C dangling bond back-bonded to three C atoms near the SiO2/diamond(111) interface, 0.9 Å into the diamond from interface 1 | HSE06 (remark: one site in one model; shallow levels aren't counted) | stable charge with the Fermi level at the VBM of diamond 1 e | stable charge with the Fermi level at the CBM of diamond -1 e